First-principles data

TaHfB4 (P6/mmm, hexagonal), (11-20)-oriented surface, 6.2 Å slab by HSE12s+SOC (remark: doubtful: it includes the strain energy of another functional's geometry) → surface energy σ 3.18 J/m^2
SnCaS2 (P4/nmm, tetragonal), (101)-oriented surface, 7.6 Å slab by GGA-PBEsol → electron affinity χ 4.02 eV
CdNa4As2 (R-3m, rhombohedral), neutral vacancy on the Na sublattice (V_{Na}) (9-fold site), supercell of 28 atoms by WC (remark: doubtful) → net magnetic moment of the simulation cell (spin only) 0.256 Bohr magnetons, maximum spin magnetic moment on a single atom 0.058 Bohr magnetons
Al7Ni2Co3Pt2 (P2/m, monoclinic) by BEEF-vdW → electronic DOS in a window of about ±0.4 eV centered on the Fermi energy 0.461 states/eV per atom, degree of spin polarisation around EF -10.53 %, maximum spin magnetic moment on a single atom 0.767 Bohr magnetons